Simulation summary

At the LAK level, ZrW2Mo in P2/m (at 10 GPa) shows an electronic density of states near the Fermi level (within about 0.2 eV) of 0.752 states/eV per atom and an average vF of 4.939 10⁵ m/s. According to PBEsol, GaY2BP4 in Pm has an electronic density of states near the Fermi level (within about 0.2 eV) of 0.145 states/eV per atom. At the PBE level, YTaS2 in R-3m shows an electronic density of states near the Fermi level (within about 0.2 eV) of 0.847 states/eV per atom and an average vF of 3.914 10⁵ m/s. At the SCAN level, AuInSe2 in I4/mcm (on the lattice of TlInSe2) (remark: doubtful) shows an electronic density of states near the Fermi level (within about 0.2 eV) of 0.185 states/eV per atom. According to rev-vdW-DF2, ordered CdS0.25Se0.5Te0.25 in P4mm has an electronic density of states near the Fermi level (within about 0.2 eV) of 0.187 states/eV per atom. According to rSCAN, GeSiCSn in R3m has an electronic density of states near the Fermi level (within about 0.2 eV) of 0.024 states/eV per atom. According to WC, SrFe2GeO6 in P4/mmm (at 2 GPa) has an electronic density of states near the Fermi level (within about 0.2 eV) of 0.227 states/eV per atom, a degree of spin polarisation around EF of -30.60 % and a largest local magnetic moment (spin contribution) of 2.380 Bohr magnetons. At the LDA level, SnC7 in Pmm2 (at 2 GPa) shows an electronic density of states near the Fermi level (within about 0.2 eV) of 0.094 states/eV per atom. According to PBEsol, CsCl-type CoSi in Pm-3m (on the lattice of CoAl) has an electronic density of states near the Fermi level (within about 0.2 eV) of 0.867 states/eV per atom, an average vF of 2.538 10⁵ m/s, a degree of spin polarisation around EF of -55.35 %, an elastic tensor component C11 of 150.2 GPa, an elastic tensor component C12 of 158.9 GPa and an elastic tensor component C44 of 49.81 GPa. At the PBE level, a freestanding sheet of SnCdTe2 (on the lattice of SnGeTe2) shows an electronic density of states near the Fermi level (within about 0.2 eV) of 0.343 states/eV per atom. According to PW91, WNi2Al in Fm-3m has an electronic density of states near the Fermi level (within about 0.2 eV) of 0.667 states/eV per atom and an average vF of 3.840 10⁵ m/s. According to PBEsol, MoSi2-type AlAu2 has an electronic density of states near the Fermi level (within about 0.2 eV) of 0.235 states/eV per atom and an average vF of 11.60 10⁵ m/s.